a Si dangling bond (backed by three C) with added NH2 near the interface of nitrided SiO2 on the polar faces of 4H-SiC (0.7 Å into the 4H-SiC from interface 1, the Si face, (0001), of 4H-SiC against nitrided SiO2) was studied in HISS (remark: one site in one model; one charge is only metastable; a lower structure may be missing; the passivant also bonds to other atoms; its rebonding leaves an atom further out short of a bond; its depth differs with its charge; the same calculation in HSE06 missed its lab check), where its ε(+2/0) − E_VBM, 4H-SiC equals -0.19 eV and its ε(+1/0) − E_VBM, 4H-SiC equals -2.38 eV. Within HISS, a near-interface O vacancy plus F at the 4H-SiC(0001)/Al2O3 interface (0.8 Å into the amorphous Al2O3 from interface 1, the Si face, (0001), of 4H-SiC against Al2O3) (remark: one site in one model; one charge is only metastable; the glass itself may hold the carrier; includes a wider rearrangement of the stack; the same calculation in HSE06 missed its lab check) is found to have an ε(+1/0) − E_VBM, 4H-SiC of 3.99 eV.